According to optB88-vdW, CdK<sub>2</sub>PbRb<sub>2</sub>SnZn (#8) (superlattice with a 2 + 2 repeat) (remark: doubtful: it includes the strain energy of another functional's geometry) has an enthalpy of formation of -0.26 eV atom⁻¹.
At the MS1 level, Al<sub>2</sub>GeLaZn (#107) shows a density of electronic states g(E) within roughly 0.4 eV on either side of the Fermi level of 0.436 states/eV per atom.
At the HSE06 level, Cd<sub>2</sub>CoCu<sub>3</sub>Mg<sub>2</sub> (#123) (superlattice with a 2 + 2 repeat) shows a theoretical VBM–CBM gap of 0.00 eV.
At the rev-vdW-DF2 level, a sheet of SnAsSe3 (two layers, parallel, Se over Se) shows a density of electronic states g(E) within roughly 0.2 eV on either side of the Fermi level of 0.543 states/eV per atom and an interlayer binding energy of the bilayer of 0.233 J/m2.
At the PBEsol level, AlInSe<sub>2</sub> (#123) (superlattice with a 1 + 1 repeat) shows a density of electronic states g(E) within roughly 0.4 eV on either side of the Fermi level of 0.439 states/eV per atom.
At the r2SCAN level, CeS<sub>2</sub> (#225) shows an enthalpy of formation of -2.03 eV atom⁻¹. When CeS2 (phase not stated) is measured, the formation enthalpy is -146.3 kcal/mol (298 K).
At the mBEEF level, BaIr<sub>2</sub>Sr (#26) (remark: doubtful: it includes the strain energy of another functional's geometry) shows an enthalpy of formation of -0.20 eV atom⁻¹.
At the r2SCAN level, AgCs<sub>3</sub>CuI (#51) (superlattice with a 2 + 2 repeat) shows a theoretical VBM–CBM gap of 0.21 eV.